At the r²SCAN level, InLiNiZr (space group P4222, no. 93) shows a D_calc of 6.760 g/cm³, an average nearest-neighbor distance ⟨d_NN⟩ of 2.695 angstrom, an a-axis lattice constant of 6.422 angstrom and a unit cell dimension c of 6.472 angstrom.
According to AM05, Ag6As2Sr (space group P4/mmm, no. 123) has an electronic DOS in a window of about ±0.2 eV centered on the Fermi energy of 0.332 states/eV per atom.
At the r²SCAN level, MoNb2S10W (space group P-4m2, no. 115) (remark: doubtful) shows an electronic DOS in a window of about ±0.4 eV centered on the Fermi energy of 0.366 states/eV per atom.
According to HSE06, AsGaSZn (space group R3m, no. 160) ((0001) plane strained biaxially by -0.8%) has a lattice strain Δd/d_0 of the (0001) planes of 0.402 %.